First-principles data

* Mo(110)-(2×1) with 0.5 ML of O in threefold hollow sites, C atom (in C9H17HfN2; bonded to 3 H and N; one of 4 alike) of reacted HfCp(NMe2)3 (split into C9H17HfN2 (on Mo and O) and C2H6N (on Mo)), coverage 0.89 × 10¹⁴ cm⁻²: PBEsol ΔSCF on r2SCAN+rVV10 geometries (remark: its lab check passed, but had no case like this; other products may be lower) C 1s XPS peak position on a Fermi-referenced binding-energy scale calibrated with one measured line 285.05 eV
* C substituting for Cl in free-standing monolayer BiOCl: r2SCAN+rVV10 with spin–orbit coupling (remark: the same atoms are lower as another defect; one charge is never the lowest in HSE06 (negative U); such values missed their lab check) charge-state transition level (2+/+) referenced to the VBM 2.31 eV, charge-state transition level (2+/+) under the CBM 0.54 eV, vacuum-referenced (+2/+1) charge transition level -5.43 eV, charge-state transition level (+/0) referenced to the VBM 3.46 eV, charge-state transition level (+/0) under the CBM -0.61 eV, vacuum-referenced (+1/0) charge transition level -4.28 eV
* SiHF₂/Rh(211): optB88-vdW//rev-vdW-DF2 (remark: the same calculation in rev-vdW-DF2 missed its lab check; some starts fell apart, so it may be short-lived) ΔEf (vs. HF(g), SiH₄(g), H₂(g)) -3.75 eV
* Y-Pd compound YPd (space group Cmcm, orthorhombic), (010) single crystal, in-plane transport perpendicular to [100], fully diffuse surface scattering (p = 0): r2SCAN + a Boltzmann size-effect model (remark: not checked against measurements; its bulk resistivity comes from a calculation that missed its lab check) resistivity of a 5 nm wide square wire at 295 K 23.7 μΩ-cm, resistivity of a 10 nm wide square wire at 295 K 17.1 μΩ-cm, resistivity of a 20 nm wide square wire at 295 K 13.8 μΩ-cm
* single Cu adatom on Cu(111) with 25% of the surface-layer atoms replaced by Ni: PBEsol (remark: not checked against measurements; the added element's arrangement is assumed) hopping diffusion barrier E_hop along the lowest-barrier direction 0.195 eV
* amorphous HfO₂ surface bearing 6.7 OH groups per nm², reaction O-H* + HfCp(NMe2)3 → O-Hf(C5H5)(NMe2)2* + HNMe2 (HfCp(NMe2)3 = (cyclopentadienyl)tris(dimethylamido)hafnium) at a full inhibitor layer of 3-hexyne (bound by hexyne + H* → C6H11*; 2.5 per nm²), less one molecule per cell,, surface cell area 1.19 nm²: optB88-vdW//r2SCAN+rVV10 (remark: not checked against measurements; includes a rearrangement of the surface; one patch of a glass that a learned potential made) reaction energy from the separated reactants to the separated products -1.66 eV
* Ag solute at the (101̄2)[12̄10] STGB in hcp Ru, dopant on Ru site, 2.92 dopant atoms/nm²: r2SCAN + Landauer transport (remark: this method missed its lab check on pure metals' clean boundaries; may not be converged) segregation-induced change in GB specific resistance 0.045 fΩ m², AR 0.590 fΩ m², mean electron reflection probability 50.6 %, Landauer G/A 0.8586 ×10¹⁵ S/m²
* gas-phase dissociation AuMe(PH3)⁺ → AuMe⁺ + PH3: ωB97M-V//ωB97X-D3(BJ) (remark: not checked against measurements) D(0 K) 2.31 eV
* reaction HfClBr₃(g) → HfClBr₂(g) + Br(g): B2GP-PLYP-D3(BJ)//ωB97X-D3(BJ) (remark: not checked against measurements) BDE at 0 K 4.62 eV
* gas-phase dissociative electron attachment e⁻ + C6HF5 → C6HF4 (SMILES Fc1[c]cc(F)c(F)c1F) + F⁻, parent molecule: pentafluorobenzene: PBE0-D3(BJ)//ωB97X-D3(BJ) (remark: not checked against measurements) thermodynamic energy threshold E_thr at 0 K 2.01 eV
* amorphous In-Ga-Zn oxide (In:Ga:Zn = 10:1:1), O atom (bonded to 3 In; 3.26 Å from the defect) at an O vacancy (charge 0; the missing O was bonded to 3 In; nearest metals In at 1.5 Å, In at 1.9 Å, In at 2.6 Å, In at 3.0 Å and In at 3.5 Å): HSE06 on r2SCAN geometries (remark: such values missed their lab check; a learned potential made the glass) C_Q(¹⁷O) 5.68 MHz
* N on O's site near the interface of amorphous SiO₂ on amorphous InGaZnO₄ (model 2), d_int = 1.8 Å (in a-SiO₂, from interface #1): HSE06 (remark: one site in one model; this method missed its lab check) +2/+1 CTL referenced to the VBM of amorphous InGaZnO₄ 0.96 eV, +1/0 CTL referenced to the VBM of amorphous InGaZnO₄ 1.45 eV, 0/-1 CTL referenced to the VBM of amorphous InGaZnO₄ 2.48 eV
* VSi2 (space group P6222), randomly placed Si atoms on V sites, 3.2 per 100 lattice sites, or 10% of the V sites: PBEsol smallest nearest-neighbour separation between vanadium atoms 3.04 Å, closest V···Si contact 2.40 Å, smallest nearest-neighbour separation between silicon atoms 2.41 Å
* reaction Ru(CH2C(CH)CH2)(CO)3* → Ru(CO)3* + CH2C(CH)CH2* on Ru/Si-terminated CsCl-type RuSi(110): harmonic transition-state theory on rev-vdW-DF2 (remark: this method missed its lab check on barriers) log10 of the forward rate constant in s⁻¹ at 200 °C 3.6, log10 of the forward rate constant in s⁻¹ at 300 °C 5.3, log10 of the forward rate constant in s⁻¹ at 400 °C 6.4, log10 of the reverse rate coefficient in s⁻¹ per surface site at 300 °C, for unit coverages of the reacting species 4.3
* the bcc Mo(110) / 7 atomic planes of N-terminated rock-salt TiN(111) / fcc Cu(111) junction, listed from the bottom up, matched at 10:9:12 surface cells, strained by up to 1.9%, each crystal's close-packed rows turned from the last one's by 0° then 29°: RPBE (remark: the same calculation in r2SCAN missed its lab check; an idealized interface) interfacial work of adhesion between TiN and the underlying Mo 3.94 J/m^2, adhesion energy between the TiN and the upper Cu 1.12 J/m^2
* amorphous In-Ga-O (In:Ga = 1:2): r2SCAN (remark: a learned potential made the glass) fraction of 4-fold coordinated Ga atoms 55 %, fraction of 5-fold coordinated Ga atoms 39 %, fraction of 6-fold coordinated Ga atoms 6 %
* alpha-Al2O3 (space group R-3c), C on O's site next to interstitial H, charge +3, atom: O with 1 C at 1.47 Å and 3 Al at 1.85 to 2.23 Å, 1.5 Å from the defect: r2SCAN ground-state Bader charge of O -1.41 e, Bader charge difference Δq of O (defective minus pristine crystal) 0.26 e
* Ta-Ni compound TaNi₂ (space group I4/mmm, tetragonal), structure optimized with r2SCAN: r2SCAN (remark: the lattice has imaginary phonons at 295 K in one or more functionals) vF (Fermi-surface average) 4.98 ×10⁵ m/s
* arsenic triselenide (space group C2/m, monoclinic), Sn incorporated on the Se sublattice, Wyckoff letter i, multiplicity 4, bonded to 3 As, mean bond length 2.64 Å: r2SCAN+rVV10 with HSE06 band edges (remark: a further charge may be stable; this method missed its lab check) highest thermodynamically stable charge state 0.00 e, lowest charge state that is stable -2 e
* wurtzite beryllium oxide (space group P6₃mc, hexagonal), As incorporated on the Be sublattice: DD-RSH-CAM nearest-neighbour distance dNN of As (neighbour: O), charge +3 1.66 Å, off-centre displacement of the As atom at charge +3 0.03 Å, nearest-neighbour distance dNN of As (neighbour: O), charge +1 1.80 Å, off-centre displacement of the As atom at charge +1 0.09 Å, nearest-neighbour distance dNN of As (neighbour: O), charge 0 1.93 Å, off-centre displacement of the As atom at charge 0 0.33 Å
* silyl-transfer reaction SiH₃N(CH₃)₂ + Si₂H₆ → CH₃N(CH₃)SiH₂SiH₃ + SiH₄ in the gas phase: r2SCAN-D4//ωB97X-D3(BJ) (remark: not checked against measurements) heat of reaction ΔH at 298 K 3.9 kJ/mol
* Gd-substituted Pbca ZrO₂ (antipolar orthorhombic), Gd/(all cations) = 6.25%, compensating O vacancy site fraction = 1.56%, in-plane cell vectors of the polar phase's (111) plane scaled by -1% biaxial strain, own orientation of lowest energy, one special quasi-random Zr₃₀Gd₂O₆₃ cell: PBEsol (remark: not checked against measurements) shortest pseudocubic lattice parameter 5.030 Å, second-longest pseudocubic lattice parameter 5.089 Å, pseudocubic long-axis length 5.242 Å
* Be-doped rock-salt MgO (4 Be replacing Mg in 16 formula units), one quasi-random cell, (111) film at +2% biaxial strain, space group P1, pseudocubic axes a ≤ b ≤ c, single domain at 0 K and fixed strain: LDA (remark: the same calculation in r2SCAN+rVV10 missed its lab check; for one orientation of the dopants; r2SCAN+rVV10 misses the rise in permittivity seen in real (Be,Mg)O films) lowest principal static dielectric constant 9.24, intermediate principal value of the static permittivity tensor 9.62, largest principal static dielectric constant 11.7
* amorphous InGaZnO_x (In/Ga/Zn molar ratio 4/1/1), In atom (bonded to 6 O; 3.98 Å from the defect) at an O vacancy (charge +2; the missing O was bonded to 3 In and 1 Zn; nearest metals In at 2.3 Å, In at 2.4 Å, In at 2.4 Å, Zn at 2.7 Å and Ga at 3.6 Å): r2SCAN (remark: not checked against measurements; a learned potential made the glass; includes a lasting rearrangement of the glass; without the cell's charged background, about 0.2 eV higher per unit of positive charge; with the core hole its sign may differ) In 1s binding energy shift without final-state effects, relative to the In average in the defect-free film -0.03 eV, ΔEB(In 1s, initial state) with respect to the same site in the defect-free cell 0.09 eV
* gas-phase dissociation BMe(AsH3)⁺ → B(AsH3)⁺ + CH3: ωB97M-V//ωB97X-D3(BJ) (remark: not checked against measurements) D(0 K) 3.94 eV
* layered hexagonal (held flat) Al0.67Sc0.33N with Ge on 12.5% of the cation sites and compensating vacancies on 4.17% of the cation sites, stress-free, one quasi-random Al24Sc16Ge6N48 cell: PBEsol (remark: not checked against measurements) energy above the wurtzite phase 76.9 meV per formula unit
* cyclo[C(CH₂CH₃)(SiCl)CHCHCHCH](ads) on NiSi(111), Ni/Si-terminated: optB88-vdW//rev-vdW-DF2 (remark: the same calculation in rev-vdW-DF2 missed its lab check; the surface itself rearranges; some starts fell apart, so it may be short-lived) formation energy relative to CH₄(g), SiH₄(g), HCl(g) and H₂(g) 4.18 eV
* the reaction CHOH* → HCO* + H* on Ir(211): RPBE//rev-vdW-DF2 activation barrier relative to the adsorbed reactant 0.71 eV
* bcc Mo(110) / Nb-terminated A15 Nb3Al(001) junction, bottom-up, matched 12:3 in-plane cells, ≤ 2.6% lattice strain, aligned close-packed directions: PBEsol + Landauer transport (remark: the same calculation in r2SCAN missed its lab check on sharp joins of pure metals; an idealized interface) AR 1.64 fΩ m², mean electron reflection probability for incidence from the lower Mo 69.2 %, mean interface reflection probability for electrons from the upper Nb₃Al 53.3 %, Landauer G/A 0.3747 ×10¹⁵ S/m²
* BN (space group F-43m), vacancy of N, charge -1, atom: B with 3 N at 1.54 to 1.80 Å and 1 B at 2.01 Å, 1.5 Å from the defect: r2SCAN (remark: the vacancy's electrons may be shared out unevenly) ground-state Bader charge of B 1.49 e, Bader charge difference Δq of B (defective minus pristine crystal) -0.70 e
* aqueous conversion of [NiF2(H2O)4]⁺ (octahedral, doublet) to [NiF2(H2O)4]⁺ (octahedral, quartet): PBE0-D3(BJ)/SMD//B3LYP-D4 with no outer waters (remark: not checked against measurements) standard Gibbs energy change (ΔG°, 25 °C) 25.9 kJ/mol
* pristine TiN(100), bis(cyclopentadienyl)dimethylhafnium adsorbed, surface cell area 1.16 nm²: transition-state theory on optB88-vdW//r2SCAN+rVV10 (remark: not checked against measurements) Arrhenius parameter Ea of molecular desorption at 250 °C 0.89 eV, lg(k_des/s⁻¹), molecular desorption, T = 150 °C 7.5, lg(k_des/s⁻¹), molecular desorption, T = 250 °C 9.6, lg(k_des/s⁻¹), molecular desorption, T = 350 °C 10.9, lg(k_des/s⁻¹), molecular desorption, T = 450 °C 11.9